First-principles data

compound & symmetry & case & method & remark & result & measured \\
\hline
MgScGaO$_{4}$ & R3m & [0001] axis strained uniaxially by +4.5% & optB86b-vdW & - & electron effective mass 0.41 m_e & - \\
TaSbS$_{5}$ & I4mm & - & DFT-PBEsol & - & density 3.345 g/cm³; mean distance to the nearest neighbour 2.351 Å; lattice constant a 6.059 Å; lattice constant c 12.52 Å; mean distance from the S site to its 2 nearest neighbours 2.568 Å & - \\
ordered In$_{0.75}$Ga$_{0.25}$Se$_{0.5}$S$_{0.5}$ & P3m1 & (0001)-plane biaxial strain: -2% & PET-OMat-S+D3(BJ) (machine-learned potential) & without LO-TO splitting & highest zone-center phonon 292 cm-1 & - \\
WTaGe2Si2 & P4mm & - & LAK & doubtful: it includes the strain energy of another functional's geometry & formation energy -0.05 eV/atom & - \\
ordered Cd$_{0.75}$Zn$_{0.25}$Se & Pm & pressure: 2 GPa & CHGNet 0.3.0 (machine-learned potential) & - & lowest optical phonon at the zone centre (negative if imaginary) 10.47 cm⁻¹ & - \\
ordered Sn$_{0.125}$Si$_{0.375}$Ge$_{0.5}$ & Amm2 & (001)-plane biaxial strain: -1% & GFN1-xTB (tight binding) & - & volume 23.9 Å³/atom & - \\
FePtNi$_{2}$ & R-3m & - & r2SCAN+rVV10 & doubtful: it includes the strain energy of another functional's geometry & formation energy -0.03 eV/atom & - \\
tetragonal dimolybdenum boride & I4/mcm & +2% (001) biaxial strain, out-of-plane dimension fixed & MACE-MPA-0 (machine-learned potential) & - & energy relative to the unstrained cell 20.74 meV/atom; mean in-plane stress, positive in tension 12.81 GPa & - \\
SnGeSe2 & Pmn21 & -1.5% biaxial strain in the (010) plane & rev-vdW-DF2 & - & volume 24.7 Å³/atom & - \\
2H-zinc sulfide & - & - & PBEsol+D3(BJ) & - & calculated smallest direct gap 2.017 eV & band gap 3.91 eV (2H, 2 K, gap at Gamma) \\
HgTl$_{2}$C$_{2}$ & P-3m1 & - & DFT (LDA) & doubtful: it includes the strain energy of another functional's geometry & formation energy 1.65 eV/atom & - \\
C40 chromium disilicide & - & [0001] axis strained uniaxially by +2.4% & DFT (r2SCAN) & - & hole mass (harmonic mean over directions) 1.219 m_e; energy relative to the unstrained cell 7.914 meV/atom; uniaxial stress, positive in tension 8.865 GPa & unstrained CrSi2 (C40, P6222): hole mass 5 m_e (density-of-states, approximate) \\
niobium phosphide (NbP) & P-6m2 & - & DFT-PBEsol & - & density of states within about 0.2 eV of the Fermi level 0.253 states/eV per atom; shear modulus (Hill average) 120.6 GPa; Young's modulus (Hill average) 301.2 GPa; elastic constant C11 280.3 GPa; elastic constant C12 120.6 GPa; elastic constant C13 157.8 GPa & - \\
ordered Ta$_{0.75}$Nb$_{0.25}$Co$_{2}$ & R3m & (0001)-plane biaxial strain: -1.5% & PET-OMat-S (machine-learned potential) & - & volume 12.4 Å³/atom & - \\
CuCr$_{2}$S$_{2}$Te$_{2}$ & Cm & - & DFT-PBEsol & - & volume 19.7 Å³/atom & - \\
Sr5Bi3 & P63/mcm & - & DFT-PBEsol & - & density of states within about 0.4 eV of the Fermi level 0.324 states/eV per atom & - \\
ordered TaW$_{0.5}$Mo$_{0.5}$C$_{2}$ & Amm2 & (010)-plane biaxial strain: -3% & DFT-PBEsol & - & volume 10.2 Å³/atom & - \\
Nb$_{2}$VN$_{3}$ & Cm & under uniaxial strain of +3% in the [001] direction, other dimensions fixed & DFT-PBE & - & mean distance to the nearest neighbour 2.176 Å; shortest distance from V to its first shell of neighbours 2.166 Å; longest distance from V to its first shell of neighbours 2.241 Å & - \\
bismuth oxyselenide (Bi$_{2}$O$_{2}$Se) & I4/mmm & - & HSEsol & - & calculated smallest direct gap 2.006 eV & - \\
berndtite (tin disulfide) & P-3m1 & shear strain of +5.4% between the [1-100] and [0001] directions & GW (G0W0 from PBE) & - & calculated band gap 1.92 eV & unstrained SnS2 (P-3m1): band gap 2.2 eV (298 K, direct) \\
In2AlP2Sb & I-4m2 & -0.75% biaxial strain in the (001) plane & DFT-PBE & - & energy relative to the unstrained cell 0.847 meV/atom; mean in-plane stress, positive in tension -0.643 GPa & - \\
ScIn3B3 & R3m & - & DFT-PBEsol & - & density 4.929 g/cm³; mean distance to the nearest neighbour 2.017 Å; lattice constant a 8.629 Å; lattice constant c 6.611 Å; mean distance from the In site to its 3 nearest neighbours 2.370 Å & - \\
ordered Si$_{0.625}$Ge$_{0.375}$ & P-43m & pressure: 1 GPa & GW (G0W0 from PBE) & - & calculated smallest direct gap 0.891 eV & - \\
PbPt2O3 & Cmmm & on the lattice of PbPd2O3 & DFT (r2SCAN) & - & mean distance to the nearest neighbour 2.116 Å; mean distance from the Pt site to its 4 nearest neighbours 2.021 Å & - \\